Simulation summary

Crystal, System, Method, Energy of the next electron configuration found above the lowest at 0.3 Å separation [eV], Energy of the next electron configuration found above the lowest at 0.6 Å separation [eV], Energy of the next electron configuration found above the lowest at 0.7 Å separation [eV], Energy of the next electron configuration found above the lowest at 0.8 Å separation [eV], Energy of the next electron configuration found above the lowest at 0.9 Å separation [eV], Energy of the next electron configuration found above the lowest at 1.2 Å separation [eV]
isolated B⁰–Mo⁰ atom pair, lowest electronic state found, scalar-relativistic r2SCAN, 0.31, 0.95, 0.64, 0.38, 0.14, 0.24